Calculated properties

bond scission of adsorbed CH2CHCH2 that gives CH2CCH2* and H* on molybdenum (321) / r2SCAN+rVV10//rev-vdW-DF2 (remark: not checked against measurements) / ΔE of reaction with adsorbates at infinite separation: -0.19 eV
amorphous TiO2 with 4.1 OH per nm², reaction O-H* + Ru(tmm)(CO)3 → O-Ru(CO)3(tmm·H)* (Ru(tmm)(CO)3 = tricarbonyl(trimethylenemethane)ruthenium) at a full inhibitor layer of butylphosphonic acid (bound by BuPO3H2 + OH* → PC4H10O3* + H2O; 3.4 per nm²), less one molecule per cell,, 1.46 nm² cell / rev-vdW-DF2//r2SCAN+rVV10 (remark: not checked against measurements; one patch of a glass that a learned potential made; the reference layer relaxed to a lower form) / E(adsorbed products) − E(separated reactants): 1.23 eV
elementary step MoO(HCl)N* → MoON* + HCl* on the Mo/N termination of β-Mo2N(001) / rev-vdW-DF2 (remark: this method puts whole depositions too far uphill) / ΔE of reaction with adsorbates at infinite separation: 0.11 eV
bond scission of adsorbed CH3CH2OH that gives CH3CHOH* and H* on copper (111) / rev-vdW-DF2 (remark: not checked against measurements) / ΔE of reaction with adsorbates at infinite separation: 0.91 eV
amorphous Si3N4 film surface with NH2 and NH site densities of 4.3 and 4.3 nm⁻², respectively, reaction CF3COOH → O2CCF3* + H* (opening one of the surface's Si-N bonds), simulation cell cross-section 1.16 nm² / optB88-vdW//r2SCAN+rVV10 (remark: not checked against measurements; its edge-sharing tetrahedra may be unusually reactive; one patch of a glass that a learned potential made; the slab has a lower form) / E(adsorbed products) − E(separated reactants): -1.53 eV
CHOH(ads) → COH(ads) + H(ads) on NiSi(010) (Ni/Si termination, b < a < c) / rev-vdW-DF2 (remark: not checked against measurements) / ΔE of reaction with adsorbates at infinite separation: 0.31 eV
reaction Ti(CH3CH(CH3)O)2* + H* → Ti(CH3CH(CH3)O)* + CH3CH(CH3)OH* on Al-terminated γ-TiAl(110) / rev-vdW-DF2 (remark: this method puts whole depositions too far uphill) / ΔE of reaction with adsorbates at infinite separation: 2.01 eV
a-Si2N2O with mixed termination (1.7 NH2 + 3.4 OH + 3.4 NH per nm²), reaction N-H* + Si3H8 → N-SiH2(SiH3)* + SiH4, simulation cell cross-section 1.18 nm² / HSE06-D3(BJ)//r2SCAN+rVV10 (remark: not checked against measurements; its edge-sharing tetrahedra may be unusually reactive; one patch of a glass that a learned potential made; the slab has a lower form) / E(adsorbed products) − E(separated reactants): -0.80 eV / ΔE_rxn (separated reactants → separated products): -0.46 eV / energy of desorption of the volatile product: 0.33 eV
surface reaction CH2CNC_ads → CH2C_ads + CN_ads over Ru(0001) / rev-vdW-DF2 (remark: not checked against measurements) / ΔE of reaction with adsorbates at infinite separation: -0.73 eV
hydrogen-free silicon oxycarbide glass with 9 atomic percent carbon (simulated as Si42C10O64), reaction Si-O + H2 → Si-H + H-O of one molecule with one Si-O bond, for a single site chosen for its low-energy product, bond length 1.68 Å, the Si under attack bound to 3 O and 1 C and the departing O to 2 Si at 125° to that bond / PBE0-D3(BJ) on r2SCAN+rVV10 geometries (remark: the same calculation in r2SCAN+rVV10 missed its lab check on reaction energies; the glass is a bond-switching model) / energy of reaction from the separated gas molecule and glass, negative when energetically favored: -0.67 eV
(0001) surface of fluorinated α-Al2O3, 15.3 F atoms/nm², ligand transfer F* + SiHCl(CH3)2 → Cl* + SiHF(CH3)2, which hands Cl to a top Al atom (originally bonded to 3 O and 3 F), 1.37 nm^2 surface supercell / r2SCAN+rVV10 (remark: not checked against measurements; a surface atom is also pulled from its site) / energy change from the separated reactants to the products as adsorbed, desorption not included: 1.57 eV
dissociation of adsorbed cyclo[CH(SiI3)CHCHCHCH] into adsorbed Cp and SiI3 on the Si-terminated (112) surface of tetragonal MoSi2 / RPBE//rev-vdW-DF2 (remark: not checked against measurements; the surface itself rearranges) / ΔE of reaction with adsorbates at infinite separation: -0.34 eV